Calculations on an S atom (in SH; bonded to H, and to Si of the surface; donating an H bond to N) of the adsorbed product of the step NH2* + H2S → SH* + NH3 on Si<sub>3</sub>N<sub>4</sub>(10-10) (β phase, NH<sub>2</sub>: 4.5 nm⁻², NH: 4.5 nm⁻²) (surface coverage 0.76 nm⁻²) with PBEsol ΔSCF on r2SCAN+rVV10 geometries (remark: not checked against measurements; the product may have lower forms) yield a S 2p3/2 chemical shift referenced to the sulfur atom bonded to 2 H in the free H<sub>2</sub>S molecule of -4.12 eV.

Calculations on an S atom (bonded to 4 F) of intact adsorbed SF4 on a-HfO<sub>2</sub> (6.7 OH/nm²) (surface coverage 0.84 nm⁻²) with HSE06 ΔSCF on r2SCAN+rVV10 geometries (remark: not checked against measurements; one small patch, and a learned potential made the glass; less sure, as electrons probably drifted into a level that the hole pulls down) yield a S 2p3/2 chemical shift referenced to the sulfur atom bonded to 4 F in the free SF<sub>4</sub> molecule of -2.14 eV.